According to Stillinger-Weber (force field), HgCdSeTe [P3m1] (remark: without LO-TO splitting) has a highest Γ-point phonon frequency of 240 cm^-1.
At the HSE06@PBE level, Cs2SnCdI6 [P4/m] shows a theoretical direct band gap of 2.070 eV.
At the SCAN level, a 2D sheet of WMoS2Te2 (+1% in-plane biaxial strain) shows an electron affinity of 4.06 eV.
According to DFT (PBE), Rb2Au2Zr2PN3 [Fmm2] has an average volume per atom of 26.4 Å³/atom.
At the DFT (PBE) level, AgBS2 [R3m] shows a crystal density of 4.533 g/cm³, an average nearest-neighbor distance ⟨dNN⟩ of 2.015 Å, an a-axis lattice constant of 3.406 Å, a lattice constant c of 20.00 Å and a mean distance d_avg of the 4 nearest atoms from the Ag site of 2.532 Å.
According to rev-vdW-DF2, WTaSe2Te2 [P-6m2] (+0.8% [1-100] uniaxial strain) has an a-axis lattice constant of 3.512 Å, a lattice constant c of 13.47 Å, a crystal density of 9.019 g/cm³, an average nearest-neighbor distance ⟨dNN⟩ of 2.675 Å, a shortest center-to-vertex distance in the Se coordination polyhedron of 2.614 Å and a longest Se bond length in the first coordination shell of 2.621 Å.
According to r2SCAN+D3(BJ), TiSSe [P-3m1] has an average volume per atom of 20.3 Å³/atom.
According to DFT (PBEsol), AlPb2NbO6 [Pmm2] has an average volume per atom of 12.2 Å³/atom.
At the DFT (PBE) level, BaSrTi2O6 [P4/mmm] (-1% [001] uniaxial strain) shows an electron effective mass of 0.60 m_e.
According to SevenNet-0 (machine-learned potential), Al3P2As [P3m1] has a wavenumber of the lowest-lying optical phonon at the Brillouin zone centre (negative if imaginary) of 84.14 cm^-1.
At the DFT (PBEsol) level, Ba2CaTa3O9 [P4/mmm] (fixed Sr2CaTa3O9 cell) shows a theoretical band gap Eg of 0.00 eV.
At the DFT (PBE) level, BiCu2InO4 [P2/m] shows a theoretical direct band gap of 1.692 eV.
According to DFT (PBEsol), Cu2PbGeS4 [I-4] (+2.4% equibiaxial strain in (001)) has a hole effective mass mh* harmonically averaged over directions of 0.818 m_e, an energy difference ΔE with respect to the unstrained lattice of 3.829 meV atom⁻¹ and an average in-plane normal stress (+ tensile, − compressive) of 1.159 GPa.
According to PBE+U, Ba3CoRuO6 [C2/c] has an a-axis lattice constant of 9.402 Å, a unit-cell parameter b of 10.17 Å, a lattice constant c of 7.269 Å and a β (conventional cell) of 93.40 degrees.
At the mBJ level, BaCu2O2 [I41/amd] (-3% equibiaxial strain in (100)) shows an electron effective mass of 0.40 m_e.
At the DFT (PBE) level, ordered In0.5Al0.5Sb [P-4m2] (-2.25% equibiaxial strain in (001)) (remark: without LO-TO splitting) shows a highest Γ-point phonon frequency of 309 cm^-1.
According to PW91, CoSi [P63/mmc] (wurtzite starting geometry) has a density of states within about 0.2 eV of the Fermi energy of 0.819 states/eV per atom.
At the SevenNet-l3i5 (machine-learned potential) level, Pb2AlBiO6 [Fm-3m] shows a wavenumber of the lowest-lying optical phonon at the Brillouin zone centre (negative if imaginary) of -171.9 cm^-1.
According to HSE06@PBE, ordered Sn0.125Si0.875C [P3m1] (+0.8% equibiaxial strain in (0001)) has a theoretical direct band gap of 3.674 eV.
At the rev-vdW-DF2 level, Ti3ReTe8 [P-6m2] (pressure: 0.5 GPa) shows an a-axis lattice constant of 3.697 Å, a lattice constant c of 26.79 Å, a crystal density of 7.073 g/cm³, an average nearest-neighbor distance ⟨dNN⟩ of 2.761 Å and a mean distance d_avg of the 3 nearest atoms from the Te site of 2.762 Å.
At the DFT (PBE) level, Y3Sc2InN6 [P2/m] (-1.5% [100] uniaxial strain) shows an electron effective mass of 0.26 m_e.
According to AM05, AgCrS2 [C2/m] (+1.2% biaxial strain in the (001) plane) has a magnetic moment per atom of 0.00 μ_B/atom.
At the MS2 level, antifluorite Na2Se [Fm-3m] (-2% [001] uniaxial strain) shows an energy difference ΔE with respect to the unstrained lattice of 1.393 meV atom⁻¹ and a σ (uniaxial, tension positive) of -0.813 GPa.
According to r2SCAN meta-GGA, Li2VNbO6 [P4/m] has a crystal density of 4.051 g/cm³, an average nearest-neighbor distance ⟨dNN⟩ of 1.968 Å, an a-axis lattice constant of 5.213 Å, a lattice constant c of 3.827 Å and a mean distance d_avg of the 6 nearest atoms from the V site of 1.878 Å.